amorphous SiO$_2$ with 1.4 free OH groups per nm², one impact of a neutral 5 eV F atom, incidence along the surface normal, lateral distance 0.34 Å to the O atom 0.6 Å below the top and 1.46 Å to the Si atom 1.2 Å below the top, slab temperature 0 K; PBEsol on r2SCAN geometries (remark: not checked against measurements; one trajectory, not a mean; a learned potential made the glass); post-impact energy change, relaxed slab holding the F plus departed species at rest, referenced to the pristine slab plus free projectile: -2.75 eV